{"formula": "Na4Br3Cl", "sg": "Pm-3m", "xc": "GGA-PBE", "remark": "without LO-TO splitting", "highest Γ-point phonon frequency [1/cm]": 150}